DFT results

At the PBEsol level, Ir$_8$Ag intermetallic (No. 139) shows an atomic volume of 14.3 Å³/atom. According to PBEsol, the scandium lead telluride Sc$_4$PbTe$_3$ (No. 221) has a D$_{calc}$ of 6.457 g cm⁻³, a mean nearest-neighbour distance of 2.914 Å, a lattice parameter a of 5.828 Å and a Pb-site bond length averaged over the 6 nearest neighbours of 2.914 Å. According to r2SCAN0, PtI2Br (C2/c) (+2% biaxial strain in the (001) plane) has a computed minimum vertical band gap of 1.854 eV. According to RS-DDH, M'-TaLuO$_4$ (No. 13) (+1.5% isotropic strain within the (010) plane) has a threshold energy for strong absorption (10 per micrometer) of 6.502 eV, a R at 589 nm of 11.94 %, a real refractive index (589 nm) of 2.056, a k (589 nm) of 0.000, a real refractive index (193 nm) of 2.828 and a k (193 nm) of 0.077. According to r2SCAN+rVV10, rhombohedral graphite (C) (No. 166) ([0001] axis strained by +2%, remaining dimensions unchanged) has a R at 589 nm of 26.96 %, a real refractive index (589 nm) of 2.509, a k (589 nm) of 1.195, a real refractive index (193 nm) of 0.840 and a k (193 nm) of 0.613. As measured, unstrained C (diamond, Fd-3m) has a refractive index of 2.42 (visible light). According to rVV10, Kr (No. 225) (pressurized to 4.5 GPa) has a computed minimum vertical band gap of 7.144 eV. When Kr (solid, Fm-3m) at ambient pressure is measured, the band gap is 11.7 eV (from Wannier series limit, n=2 and 3 lines, optical exciton series). According to PBEsol, Hf$_3$PN (No. 63) has a density of states within about 0.2 eV of the Fermi energy of 0.304 states/eV per atom, a Hill shear modulus of 117.9 GPa, a modulus of elasticity (Hill average) of 294.8 GPa, a Hill-averaged Poisson ratio of 0.251, a longitudinal sound velocity v$_l$ (polycrystalline) of 5.257 km/s and a polycrystalline transverse sound velocity of 3.033 km/s. At the PBEsol level, the copper lithium iridium hydride CuLi$_2$IrH$_6$ (No. 164) shows a ΔE$_f$ of -0.32 eV per atom.